Computed values

When Br_S in wurtzite cadmium(II) sulfide (site fraction 1/18) is calculated with PBE, the unit-cell parameter a is 4.219 Å, the length of lattice vector c is 6.884 Å, the mean distance between the dopant and its 4 nearest neighbours is 2.894 Å and the ΔV_atom/V_atom is 2.448 %.
We ran PBE on AuMg3 [P6_3/mmc] and found that its unit-cell parameter a is 6.098 Å, its length of lattice vector c is 4.813 Å, its ρ is 5.782 g cm⁻³, its mean nearest-neighbor separation is 2.948 Å and its average distance from Au to its 12 nearest neighbors is 2.999 Å. Measurements on it find a = 4.63, c = 8.44 Å (DO_18).